DFT results

According to HISS, O-deficient site (V_O) with added N close to the a-Al₂O₃/a-In₃GaZn₂O₈ interface (at a depth of 6.7 Å in amorphous In₃GaZn₂O₈ from interface 2) (remark: one site in one model; a metastable level in HSE06; the glass itself may hold the carrier; includes a wider rearrangement of the stack; an unsure charge correction; the same calculation in HSE06 missed its lab check) has a transition level above valence band of amorphous In3GaZn2O8 (+4/+3) of 2.27 eV.

According to TASK, hydrogen interstitial near the heterointerface of an amorphous HfO₂ film on amorphous In₃GaZn₂O₈ (inside the amorphous HfO₂ film, 5.6 Å off interface 2, +1 state bonded to 1 hafnium and 1 oxygen, -1 state bonded to 2 hafnium) (remark: one site in one model; one charge is only metastable; the same calculation in HSE06 missed its lab check) has a transition level above valence band of amorphous In3GaZn2O8 (+1/-1) of 2.72 eV.